Computed values

crystal & space group & case & functional & remark & result \\
\hline
RuCl4* → RuCl3* + Cl* on Ru/Si-terminated CsCl-type RuSi(110) with 6.2 Cl/nm² preadsorbed & - & 0.97 nm² surface supercell & harmonic transition-state theory on optB88-vdW//rev-vdW-DF2 & the same calculation in rev-vdW-DF2 missed its lab check on clean surfaces' barriers; the surface itself rearranges; the layer rearranges into a higher form than its reference, and a lower one may exist; an adsorbed state may be short-lived; the saddle has no imaginary mode on a rigid slab; the search may have missed a lower arrangement of the layer; may be too fast, as any rise to the separated fragments isn't counted & log10 k$_{fwd}$ (s⁻¹) at 200 °C 12.0; log10 k$_{fwd}$ (s⁻¹) at 300 °C 12.2; log10 k$_{fwd}$ (s⁻¹) at 400 °C 12.3 \\
rhombohedral LaAlO3 & R-3c & Ge on La's site, with the pure elements as reservoirs & r2SCAN with HSE06 band edges & not checked against measurements & ΔH$_{f}$ (E$_{F}$ = E$_{VBM}$ + E$_{g}$/2) 7.81 eV; equilibrium charge state for a mid-gap Fermi level -1 e \\
wurtzite CdSe & P63mc & I on Se's site & r2SCAN+rVV10 with HSE06 band edges + a hydrogenic model with r2SCAN's band mass & spin-orbit coupling matters here, and is left out; this method missed its lab check & (+1/0) CTL above the VBM 1.57 eV; (+1/0) CTL below the CBM 0.02 eV \\
Mo$_{3}$Si & #223 & N in an interstitial position, NH$_{3}$/H$_{2}$ atmosphere at 1 bar per gas, in the absence of compound formation & r2SCAN+rVV10 on rescaled r2SCAN geometries & not checked against measurements & log₁₀ solubility of N (N/host atomic ratio) at 100 °C -37.8; log₁₀ solubility of N (N/host atomic ratio) at 400 °C -20.1; log₁₀ solubility of N (N/host atomic ratio) at 800 °C -11.7 \\
amorphous In-Ga-Zn-O (In:Ga:Zn = 2:1:1) & - & O atom (bonded to 3 In; 2.81 Å from the defect) at an O vacancy holding one H (charge +1; as H on metal; the missing O was bonded to 1 In, 2 Ga and 1 Zn; nearest metals Ga at 1.8 Å, Zn at 1.8 Å, In at 2.2 Å, Ga at 2.9 Å and In at 3.7 Å) & LAK on r2SCAN geometries & such values missed their lab check; a learned potential made the glass; the sign means little, as η is near 1 & NQCC C_Q for ¹⁷O -2.37 MHz \\
reactant adduct in the vapor-phase protolysis step MoF$_{5}$ + H$_{2}$O$_{2}$ → Mo(OOH)F$_{4}$ + HF & - & S = 1/2 & ωB97X-D3(BJ) & - & entropy change from the isolated reactants at 298 K and 1 bar -164.8 J/(mol K); Hirshfeld charge of the first reactant fragment -0.17 e; summed atomic spin populations Σρ_spin of the reactant 1 fragment 0.98 \\
the product complex of the gas-phase abstraction Cu(iPr-amd) + O → Cu(CH3CH(CH3)NC(CH3)NC(CH3)CH3) + OH & - & triplet; iPr-amd: N,N'-diisopropylacetamidinate & ωB97M-V//ωB97X-D3(BJ) & not checked against measurements & H − H(separated reactants) at 298 K -340.8 kJ mol⁻¹ \\
a-GaZnO (Ga:Zn = 1:1) & - & H atom (of a hydroxyl; nearest O at 0.975 and 1.87 Å; its O has Zn at 1.94 Å (which has 4 O), Zn at 2.05 Å (6 O)) at interstitial H (charge -1; as a hydroxyl; nearest metals Zn at 2.2 Å, Zn at 2.5 Å, Ga at 2.7 Å, Ga at 2.8 Å and Ga at 3.0 Å) & r2SCAN & such values missed their lab check, which had only other elements; a learned potential made the glass; metals trap two of the electrons & ²H QCC (C_Q) 0.268 MHz; EFG asymmetry parameter η 0.03 \\
bilayer of H-WSeTe (Se-W-Te from the bottom) on H-WSeTe (Te-W-Se from the bottom) in AbA BcB stacking & - & registry given bottom first, anions in caps & optB86b-vdW & not checked against measurements & Δφ (electrostatic potential in vacuum, above minus below) -69.8 mV; in-plane rigid-layer mode frequency 14.5 cm-1; wavenumber of the rigid-layer breathing mode 24.5 cm-1; E$_{VB}$(K) − E_(VB−1)(K) 74 meV; interlayer electrostatic potential difference (top minus bottom, averaged over each layer's atoms) -68.7 mV \\
monoclinic ZrO2 & P21/c & Mn on Zr's site, charge +2, spin 1/2, about C1 symmetry, nucleus: O with 1 Mn at 2.00 Å and 3 Zr at 2.21 to 2.64 Å, 2.0 Å from the atom with the most spin & r2SCAN on HSE06 geometries & the ground state is unsure; may be spin-contaminated; in a test radical the isotropic part was over 25% off the all-electron value & a$_{iso}$(¹⁷O) 13.1 MHz; anisotropic ¹⁷O hyperfine coupling constant b (A∥ = a + 2b) -11.7 MHz \\
H_O (one H on an O site) in amorphous In-Sn-Zn oxide with In:Sn:Zn = 4:1:1 & - & averaged over sites & DD-PBE0 + transition-state theory with r2SCAN prefactors & a learned potential made the glass; not checked against measurements; in r2SCAN it would probably ionise first at some sites & log10 of the hop rate (s⁻¹) for the lowest-barrier jump of metal-bound H to form a hydroxyl, charge state +1, 100 °C 1.2; log10 of the hop rate (s⁻¹) for the lowest-barrier jump of metal-bound H to form a hydroxyl, charge state +1, 250 °C 4.7; log10 of the hop rate (s⁻¹) for the lowest-barrier jump of metal-bound H to form a hydroxyl, charge state +1, 400 °C 6.7 \\
uncoated hexagonal La$_{2}$O$_{3}$ (0001) & - & ordered monolayer of the carboxylic acid C11H5F17O2 (R-COOH → RCOO* + H*, R = 1H,1H,2H,2H-perfluorodecyl, H* on a surface anion) & optB88-vdW on rev-vdW-DF2 geometries & this kind of calculation missed its lab check; at one density or more, includes a rearrangement of the surface & coverage Γ of lowest E per molecule (tested at 2.49, 2.99 and 3.74) 3.74 molecules/nm² \\
SiH$_{2}$I$_{2}$* scission to SiH$_{2}$I* + I* over Ni-terminated δ-phase Ni$_{2}$Si (100) (lattice axes b < a < c) carrying 2.9 preadsorbed CH$_{2}$CHCH$_{2}$ per nm² & - & slab cell with a surface area of 1.05 nm² & r2SCAN+rVV10//rev-vdW-DF2 & not checked against measurements; the layer rearranges into a higher form than its reference, and a lower one may exist; it may split as it lands & ΔE of reaction with adsorbates at infinite separation -0.56 eV \\
amorphous In-Ga-Zn-O (In:Ga:Zn = 1:1:2) & - & H atom (neighbours Zn at 1.67 Å (which has 3 O), Zn at 1.87 Å (4 O), Zn at 2.01 Å (3 O); nearest O at 2.46 and 2.55 Å) at an O vacancy with one H 2.1 Å away (charge -1; as H on metal; the missing O was bonded to 1 Ga and 3 Zn; the metals nearest to the vacant site are Ga at 1.5 Å, Zn at 1.7 Å, Zn at 1.8 Å, Zn at 2.0 Å and Zn at 3.3 Å) & HSE06 on r2SCAN geometries & such values missed their lab check, which had only other elements; a learned potential made the glass; it may ionize in a larger cell; metals trap two of the electrons, and in HSE06 such forms are almost never as stable as charge +1 & ²H QCC (C_Q) 0.032 MHz; EFG asymmetry parameter η 0.74 \\
Hf on Si's site near the interface of SiO2 on Si0.75Ge0.25(001) strained to Si & - & 1.4 Å into the amorphous SiO2 from interface 1, at a site bonded to 4 O, Fermi level at the VBM of Si0.75Ge0.25, against hcp Hf and Si & HISS & one site in one model; a hybrid's energy for a metal is a doubtful reference; not checked against measurements & formation energy (q = 0) -1.15 eV \\
rock salt MgO & - & Al-for-Mg substitution adjacent to a Ti-for-Mg substitution, charge +1, spin 1, about C2v symmetry, nucleus: Ti with 6 O at 2.14 to 2.17 Å, part of the defect and with the most spin & r2SCAN on HSE06 geometries & transition-metal guests' couplings missed their lab check; the orbital term is left out, and may be large; in a test radical the isotropic part was over 25% off the all-electron value & axial component of the ⁴⁷Ti hyperfine tensor, (A∥ − a$_{iso}$)/2 -5.53 MHz \\